Calculated properties

1. bare w-ZnO(10-10), C atom (in C2H6N; bonded to 3 H and N; one of 2 alike) of the adsorbed product of the step Zr(NMe2)4 → Zr(NMe2)3* + NMe2*, coverage 0.75 per nm²: HSE06 ΔSCF on r2SCAN+rVV10 geometries (remark: its lab check passed, but had no case like this; the product may have lower forms) C 1s core-level binding energy (CLBE, from the surface's pre-adsorption vacuum level, aligned to one measured peak) 290.22 eV
2. OH-terminated amorphous Ta2O5 (4.7 OH nm⁻²), C atom (in C6H18N3Zr; bonded to 3 H and N; one of 6 alike) of the adsorbed product of the step O-H* + Zr(NMe2)4 → O-Zr(NMe2)3* + HNMe2, coverage 0.79 per nm²: r2SCAN ΔSCF on r2SCAN+rVV10 geometries (remark: its lab check passed, but had no case like this; one small patch, and a learned potential made the glass; the surface is metastable, as it has a lower form; the product may have lower forms) C 1s core-level binding energy (CLBE, from the surface's pre-adsorption vacuum level, aligned to one measured peak) 290.17 eV
3. α-cristobalite SiO2(101) with 4.9 single silanols per nm², C atom (in a molecule with no bond to the surface; bonded to 3 H and C; one of 3 alike) of intact adsorbed AsEt3, coverage 0.61 per nm²: HSE06 ΔSCF on r2SCAN+rVV10 geometries (remark: its lab check passed, but had no case like this) C 1s core-level binding energy (CLBE, from the surface's pre-adsorption vacuum level, aligned to one measured peak) 290.15 eV
4. clean (0001) surface of β-Si3N4, C atom (bonded to 3 H and C; C-C 1.54 Å; one of 3 alike) of intact adsorbed W(NtBu)2(NMe2)2, coverage 0.67 per nm²: r2SCAN ΔSCF on r2SCAN+rVV10 geometries (remark: its lab check passed, but had no case like this; the surface is metastable, as it has a lower form; partly dissociated, with a bond stretched by over 18%) C 1s core-level binding energy (CLBE, from the surface's pre-adsorption vacuum level, aligned to one measured peak) 290.98 eV
5. pristine monoclinic HfO2(001), C atom (in C5HF6O2; bonded to 3 F and C; C-F 1.32 to 1.41 Å, C-C 1.56 Å) of reacted hexafluoroacetylacetone (enol) (split into C5HF6O2 (on Hf and O) and H (on O)), coverage 0.95 per nm²: HSE06 ΔSCF on r2SCAN+rVV10 geometries (remark: its lab check passed, but had no case like this; the surface is metastable, as it has a lower form; other products may be lower; less sure, as electrons probably drifted into a level that the hole pulls down) C 1s core-level binding energy (CLBE, from the surface's pre-adsorption vacuum level, aligned to one measured peak) 297.53 eV
6. pristine (0001) facet of hexagonal-phase La2O3, C atom (in C3H9Si; bonded to 3 H and Si; one of 3 alike) of reacted SiMe3Cl (split into C3H9Si (on O) and Cl (on La)), coverage 0.83 per nm²: r2SCAN ΔSCF on r2SCAN+rVV10 geometries (remark: its lab check passed, but had no case like this; other products may be lower; a little less sure, as it converged slowly) C 1s core-level binding energy (CLBE, from the surface's pre-adsorption vacuum level, aligned to one measured peak) 288.98 eV
7. Ir(111)-(2×2)-O (θ = 1/4, fcc sites), C atom (bonded to O and 3 C) of intact adsorbed tBuOH, coverage 0.98 per nm²: RPBE ΔSCF on r2SCAN+rVV10 geometries (remark: its lab check passed, but had no case like this) binding energy of the C 1s photoemission line (zero at the Fermi level, calibrated using one measured line) 286.30 eV
8. Si(110) slab with every first-layer Si singly terminated by H, C atom (in CH3O2; bonded to 2 H and 2 O) of reacted HCOOH (turned into CH3O2 (with H from the slab, on Si)), coverage 0.80 per nm²: r2SCAN ΔSCF on r2SCAN+rVV10 geometries (remark: other products may be lower) C 1s core-level binding energy (CLBE, from the surface's pre-adsorption vacuum level, aligned to one measured peak) 292.63 eV
9. OH-terminated amorphous Al2O3 (7.2 OH nm⁻²), C atom (bonded to 2 H and 2 C) of intact adsorbed (3-aminopropyl)triethoxysilane, coverage 0.45 per nm²: HSE06 ΔSCF on r2SCAN+rVV10 geometries (remark: its lab check passed, but had no case like this; one small patch, and a learned potential made the glass; the surface is metastable, as it has a lower form) C 1s core-level binding energy (CLBE, from the surface's pre-adsorption vacuum level, aligned to one measured peak) 290.31 eV
10. hydroxylated monoclinic ZrO2(-111), with 4.5 bridging OH per nm², C atom (bonded to 2 N, and to Zr of the surface) of intact adsorbed 1,3-dimethylimidazol-2-ylidene, coverage 0.75 per nm²: HSE06 ΔSCF on r2SCAN+rVV10 geometries (remark: its lab check passed, but had no case like this; a bond of the surface opens) C 1s core-level binding energy (CLBE, from the surface's pre-adsorption vacuum level, aligned to one measured peak) 290.58 eV
11. clean (111) surface of palladium, C atom (bonded to 3 H and N; one of 2 alike) of intact adsorbed SiMe3(NMe2), coverage 0.95 per nm²: RPBE ΔSCF on r2SCAN+rVV10 geometries (remark: its lab check passed, but had no case like this) binding energy of the C 1s photoemission line (zero at the Fermi level, calibrated using one measured line) 285.13 eV
12. Ge(100)-(2×1), with one H on each dimer atom, C atom (in C2H6In; bonded to 3 H and In; one of 2 alike) of reacted InMe3 (split into C2H6In (on Ge) and CH3 (on Ge)), coverage 0.78 per nm²: PBEsol ΔSCF on r2SCAN+rVV10 geometries (remark: its lab check passed, but had no case like this; other products may be lower) C 1s core-level binding energy (CLBE, from the surface's pre-adsorption vacuum level, aligned to one measured peak) 288.50 eV
13. clean (111) surface of aluminum, C atom (bonded to H, 2 C and Zr; one of 5 alike) of intact adsorbed ZrCp(NMe2)3, coverage 0.91 per nm²: RPBE ΔSCF on r2SCAN+rVV10 geometries (remark: its lab check passed, but had no case like this; partly dissociated, with a bond stretched by over 18%) binding energy of the C 1s photoemission line (zero at the Fermi level, calibrated using one measured line) 285.02 eV
14. bare rutile TiO2(110), C atom (in C2H5; bonded to 2 H and C, and to Ti of the surface) of the adsorbed product of the step ZnEt2 → ZnEt* + Et*, coverage 0.87 per nm²: HSE06 ΔSCF on r2SCAN+rVV10 geometries (remark: its lab check passed, but had no case like this; the product may have lower forms) C 1s core-level binding energy (CLBE, from the surface's pre-adsorption vacuum level, aligned to one measured peak) 288.85 eV
15. Ru(0001), with a quarter layer of O in hcp hollows (2×2), C atom (bonded to 3 H and C; C-C 1.52 Å) of intact adsorbed ZnEt2, coverage 0.57 per nm²: PBEsol ΔSCF on r2SCAN+rVV10 geometries (remark: its lab check passed, but had no case like this; at best metastable, as a reacted form is lower) binding energy of the C 1s photoemission line (zero at the Fermi level, calibrated using one measured line) 283.85 eV
16. pristine AlN (10-10) facet, C atom (bonded to H and 2 C, and to N of the surface) of intact adsorbed Ru(EtCp)2, coverage 0.59 per nm²: PBEsol ΔSCF on r2SCAN+rVV10 geometries (remark: its lab check passed, but had no case like this; partly dissociated, with a bond stretched by over 18%) C 1s core-level binding energy (CLBE, from the surface's pre-adsorption vacuum level, aligned to one measured peak) 290.79 eV
17. bare β-Ga2O3(010), C atom (in C3H9Si; bonded to 3 H and Si; one of 3 alike) of reacted SiMe3Cl (split into C3H9Si (on O) and Cl (on Ga)), coverage 0.73 per nm²: HSE06 ΔSCF on r2SCAN+rVV10 geometries (remark: its lab check passed, but had no case like this; the surface is metastable, as it has a lower form; other products may be lower) C 1s core-level binding energy (CLBE, from the surface's pre-adsorption vacuum level, aligned to one measured peak) 289.86 eV
18. clean (111) surface of platinum, C atom (in CO; bonded to O, and to 3 Pt of the surface) of the adsorbed product of the step W(CO)6 → W(CO)5* + CO*, coverage 0.94 per nm²: RPBE ΔSCF on r2SCAN+rVV10 geometries (remark: its lab check passed, but had no case like this; the program warned about the relaxation's electronic state; the product may have lower forms) binding energy of the C 1s photoemission line (zero at the Fermi level, calibrated using one measured line) 285.66 eV
19. clean (111) surface of rhodium, C atom (in C3NiO3; bonded to O and Ni) of the adsorbed product of the step Ni(CO)4 → Ni(CO)3* + CO*, coverage 1.01 per nm²: RPBE ΔSCF on r2SCAN+rVV10 geometries (remark: its lab check passed, but had no case like this; the product may have lower forms) binding energy of the C 1s photoemission line (zero at the Fermi level, calibrated using one measured line) 285.72 eV
20. bixbyite-phase In2O3(111) after hydroxylation, with 3.4 OH/nm² in bridging positions, C atom (in C8H24N4Ta; bonded to 3 H and N; one of 8 alike) of the adsorbed product of the step O-H* + Ta(NMe2)5 → O-Ta(NMe2)4* + HNMe2, coverage 0.56 per nm²: HSE06 ΔSCF on r2SCAN+rVV10 geometries (remark: its lab check passed, but had no case like this; the product may have lower forms) C 1s core-level binding energy (CLBE, from the surface's pre-adsorption vacuum level, aligned to one measured peak) 290.18 eV
21. bare diamond(100), with symmetric dimers (2×1), C atom (bonded to H, N and C, and to C of the surface) of intact adsorbed pyridine, coverage 0.99 per nm²: PBEsol ΔSCF on r2SCAN+rVV10 geometries C 1s core-level binding energy (CLBE, from the surface's pre-adsorption vacuum level, aligned to one measured peak) 290.99 eV, E_B(C 1s) − E_B(substrate C 1s) -0.07 eV
22. pristine GaN (10-10) facet, C atom (in C6O5W; bonded to O and W; one of 4 alike) of reacted W(CO)6 (split into C6O5W (on Ga and N) and O (on Ga)), coverage 1.01 per nm²: r2SCAN ΔSCF on r2SCAN+rVV10 geometries (remark: its lab check passed, but had no case like this; other products may be lower; less sure, as electrons probably drifted into a level that the hole pulls down) C 1s core-level binding energy (CLBE, from the surface's pre-adsorption vacuum level, aligned to one measured peak) 291.84 eV
23. bare Cu(111), C atom (bonded to 3 H and C; C-C 1.51 Å; one of 6 alike) of intact adsorbed Ti(OiPr)4, coverage 0.67 per nm²: r2SCAN ΔSCF on r2SCAN+rVV10 geometries (remark: its lab check passed, but had no case like this; the hole is probably overscreened in this small cell) binding energy of the C 1s photoemission line (zero at the Fermi level, calibrated using one measured line) 285.28 eV
24. clean (110) surface of tantalum, C atom (bonded to H and 2 C, and to 2 Ta of the surface) of intact adsorbed hexafluoroacetylacetone (enol), coverage 0.81 per nm²: r2SCAN ΔSCF on r2SCAN+rVV10 geometries (remark: its lab check passed, but had no case like this) binding energy of the C 1s photoemission line (zero at the Fermi level, calibrated using one measured line) 284.42 eV